First-principles data

When the cesium gallium chromium fluoride Cs₂GaCrF₆ (Fm-3m, cubic) is calculated with r2SCAN+U, the electron DOS mass m_de is 20 mₑ, the effective density of states in the conduction band at 300 K is 2.2e+21 per cm³, the splitting between the lowest CB and the next like-spin CB is 0.00 eV, the hole density-of-states effective mass is 47 mₑ, the effective density of states in the valence band at 300 K is 8.2e+21 per cm³ and the E(VB) − E(VB−1) in the spin channel of the valence-band maximum is 0.00 eV.